CoCu in P-6m2, (11-20) surface, 6.1 Å thick film / GGA-PBEsol / avg. NN distance rNN 2.356 angstrom / film thickness measured between the outermost atomic centers 4.908 angstrom / shortest interatomic contact 2.281 angstrom
CaFeO7P2 in P-1 / r2SCAN meta-GGA / maximum spin magnetic moment on a single atom 3.467 μB